Simulation summary

Q: What does transition-state theory on RPBE//r²SCAN+rVV10 give for the reaction Ge2H6(g) → Ge2H5* + H* (dissociative adsorption) at the two atoms of one dimer (bare Si and bare Si) on otherwise Cl-covered Si(001)-2×1 (2.36 nm² cell) (remark: r2SCAN+rVV10 missed its lab check on barriers)?
A: The log10 of the barrier-crossing rate in s⁻¹ per vacant site from the gas phase at 400 °C and 1 Torr is -0.4, the log10 of the barrier-crossing rate in s⁻¹ per vacant site from the gas phase at 600 °C and 1 Torr is 0.2, the log10 of the barrier-crossing rate in s⁻¹ per vacant site from the gas phase at 800 °C and 1 Torr is 0.5 and the log10 of the barrier-crossing rate in s⁻¹ per vacant site from the gas phase at 1000 °C and 1 Torr is 0.8.